Calculated properties

At the r²SCAN+U, with Nd³⁺ and U = 5 eV level, NaNdO2 (space group I41/amd) (U: 5, valence: 3) shows a position of the highest filled 4f level by r2SCAN+U of -1.8 eV and a position of the lowest empty 4f level by r2SCAN+U of 5.0 eV.

According to r²SCAN+U, with Nd³⁺ and U = 5 eV, NaNd(CO3)2 (space group Pmc21) (U: 5, valence: 3) has a position of the highest filled 4f level by r2SCAN+U of -3.3 eV and a position of the lowest empty 4f level by r2SCAN+U of 4.1 eV.

According to r²SCAN+U, with Gd³⁺ and U = 5 eV, anti-ThCr2Si2-type Gd2BiO2 (U: 5, valence: 3) has a position of the highest filled 4f level by r2SCAN+U of -7.7 eV and a position of the lowest empty 4f level by r2SCAN+U of 4.0 eV.

At the r²SCAN+U, with Gd³⁺ and U = 5 eV level, GdScO2 (space group R-3m, rhombohedral) (U: 5, valence: 3) shows a position of the highest filled 4f level by r2SCAN+U of -8.2 eV and a position of the lowest empty 4f level by r2SCAN+U of 3.7 eV.

According to r²SCAN+U, with Gd³⁺ and U = 5 eV, Gd3NCl6 (space group P-1, triclinic) (U: 5, valence: 3) has a position of the highest filled 4f level by r2SCAN+U of -6.1 eV and a position of the lowest empty 4f level by r2SCAN+U of 5.4 eV.